Computed values

Crystal & Space group & Case & Theory & Remark & Result \\
\hline
Au1 Mo1 Ti2(110) & Fm3̄m & 11.1 Å thick film & HISS & - & work function 4.6 eV \\
B1 In1 Sb2 & P3m1 & - & PBEsol & - & formation energy per atom 0.5 eV atom⁻¹ \\
Co2 Fe3 Ni3 Pd4 & Pmm2 & neutral Pd-site vacancy (V_Pd) (site 2 of 4), 48-atom supercell, referenced to the pure elements & PBEsol & - & formation energy E_f 2.2 eV \\
Al1 Ba1 Ge1 & P6̄m2 & neutral Ba-site vacancy (V_Ba), 24-atom supercell & PBEsol & - & average outward displacement of the defect's nearest neighbors 0.024 angstrom; largest host-atom relaxation distance 0.067 angstrom \\
Mo3 Ta1 W5 & P1̄ & Nb dopant on a Ta site (Nb_Ta), 1 of 4 replaced & HSE06 & - & density of electronic states g(E) within roughly 0.4 eV on either side of the Fermi level 0.341 states/eV per atom \\
Ta2Nb2Ir & Fmmm & - & r2SCAN & - & atomic volume 17 Å^3/atom \\
C6 Ti3 V1 Zr2 & P4/mmm & Ta dopant on a Ti site (Ta_Ti) (site 2 of 2), 1 of 12 replaced & AM05 & doubtful: it includes the strain energy of another functional's geometry & substitutional energy -0.2 eV \\
Cl6 Ir1 Mg1 Rb1(112̄0) & P312 & 6.3 Å thick film & TASK & - & theoretical band gap 1.6 eV \\
Ba1 Co2 O8 P2 & R3̄ & - & HSE06 & doubtful: the cells may differ in a second way, such as a distortion that only some of them made, so their differences needn't come from the stated change & theoretical largest spacing between adjacent energy levels near the Fermi level 3.909 eV \\
Ba2 Sr1 Zn1 & P4mm & - & MACE-MPA-0 (machine-learned potential) & without LO-TO splitting & maximum zone-center phonon frequency (no LO-TO splitting) 93 cm⁻¹ \\
Br1 K3 O1 & P4/mbm & neutral Br-site vacancy (V_Br), 30-atom supercell, referenced to the pure elements & MACE-MPA-0 (machine-learned potential) & - & formation energy E_f 4.0 eV \\
Ge2 Si7 Sn3 & Cm & neutral Sn-site vacancy (V_Sn) (next to 1 Ge, 1 Si and 2 Sn), 36-atom supercell & TM & - & density of electronic states g(E) within roughly 0.4 eV on either side of the Fermi level 0.136 states/eV per atom \\